compound  space group  case  measured  functional  remark  highest phonon wavenumber at q = 0 (without LO–TO splitting) [cm-1]
Na3H2F  I4/mmm  -  -  HSE06  without LO-TO splitting  909
Ge3Si2C  P3m1  -  -  GFN1-xTB (tight binding)  without LO-TO splitting  700
Sc2YAl2N5  R-3m  -  -  PET-MAD-S 1.6 (machine-learned potential)  without LO-TO splitting  736
NiCo3Si4  R3  -  -  PET-OMAD-S (machine-learned potential)  without LO-TO splitting  431
Sc2Se3  C2/m  -  -  LDA  without LO-TO splitting  309
Nb2CuCS2  P3m1  at 5 GPa  -  SevenNet-0 (machine-learned potential)  without LO-TO splitting  449
CsAgMgTe2  I-4m2  -1.5% uniaxial strain along [100]  -  PBEsol  without LO-TO splitting  255
VIr  P4/mmm  cell parameters taken from VNi  -  HSE06  without LO-TO splitting  349
SrPdSb  P63/mmc  -  -  PBEsol  without LO-TO splitting  205
NbMo2Rh  Ama2  -  -  PET-OMAD-S (machine-learned potential)  without LO-TO splitting  273
HfZrRh2P2  R3m  -  -  PET-MAD-S 1.6+D3(BJ) (machine-learned potential)  without LO-TO splitting  289
MgHgSeTe  R3m  -  -  BEEF-vdW  without LO-TO splitting  232
beta-BeO  -  (110) biaxial strain, ε_∥ = +4.5%, ε_⊥ = 0  unstrained BeO (bromellite, P63mc): highest zone-centre phonon 1097 cm⁻¹ (Raman)  PBEsol  without LO-TO splitting  893
Ga4AlN2As3  R3m  +1% biaxial strain in the (0001) plane  -  PBEsol  without LO-TO splitting  677
InGaAl2N3Sb  Pm  -  -  HSE06  without LO-TO splitting  828
L21 TiRu2Sn  -  -  -  r2SCAN  without LO-TO splitting  231
CaCP2  R-3m  -  -  PET-MAD-S 1.6 (machine-learned potential)  without LO-TO splitting  1396
Hg7Se6Te  R3m  at 1 GPa  -  SevenNet-0+D3(BJ) (machine-learned potential)  without LO-TO splitting  177
Rb2PdS2  Immm  ε = +1% along [100], all other strain components zero  -  r2SCAN  without LO-TO splitting  313
Al3GaPAsSb2  Amm2  -  -  r2SCAN  without LO-TO splitting  381
B2NP  Pmc21  +1.2% isotropic strain within the (001) plane  -  r2SCAN  without LO-TO splitting  936
Si4CGe3  P-4m2  -  -  GFN1-xTB (tight binding)  without LO-TO splitting  440
Sc6GaN7  Immm  -  -  PBEsol  without LO-TO splitting  661
TaVGa2  Amm2  +0.8% isotropic strain within the (001) plane  -  r2SCAN  without LO-TO splitting  307